First-principles data

DFT (PBEsol) run on monoclinic Ag2SiTe3 in No. 14 finished: Debye temperature Θ_D from the average sound velocity = 159.4 K